Task: estimate the B3LYP-D4/C-PCM result for the intermediate of hydrolytic Al-As bond cleavage by water in AlCl2(H2O)-AsH2 (AlAs cluster) in aqueous solution (3 further explicit waters, in pure water, hydrolysis; at this point: with the bond whole and no new group other than water on the metal).
Answer: Al-As distance (bond to the leaving group) 2.943 Å